Computed values

With r2SCAN meta-GGA, we obtain for a random alloy of La0.75Sr0.25Al4 in I4/mmm a formation enthalpy of -0.35 eV atom⁻¹.
Calculations on a random alloy of Ta2.25Nb0.75Sn in Pm-3n with r2SCAN meta-GGA yield a formation enthalpy of -0.12 eV atom⁻¹.